the reaction MoHCp(CO)3* + O* → MoH(cyclo[CCHCHCHCH])(CO)3* + OH* on Mo(110) precovered with 11.4 O per nm², 1.75 nm² cell by RPBE//rev-vdW-DF2 (remark: the layer has a lower arrangement that the search missed; the barrier may be far too high, as the path may not begin at the reactant's lowest pose; the layer rearranges into a higher form than its reference, and a lower one may exist; the clean surface's cell may differ in width) -> ΔΔE_TS (covered − clean, each vs. gas phase) 3.09 eV